With SevenNet-0 (machine-learned potential), we obtain for PtMoZrHf [P4mm, tetragonal] a volume per atom of 19 Å3/atom.

With DFT (PBEsol), we obtain for 2H-BaNiO3 [P63/mmc] (remark: doubtful) an average ε∞ of 6.459 and a polarization-averaged long-wavelength refractive index of 2.542.